DFT results

crystal & space group & functional & Hill shear modulus [GPa] & modulus of elasticity (Hill average) [GPa] & C$_{11}$ [GPa] & C$_{12}$ [GPa] & C$_{13}$ [GPa] & C$_{33}$ [GPa] \\
\hline
Cu$_{4}$Fe$_{3}$ & R3 & EAM (force field) & 37.83 & 103.6 & 214.4 & 103.8 & 80.82 & 231.3 \\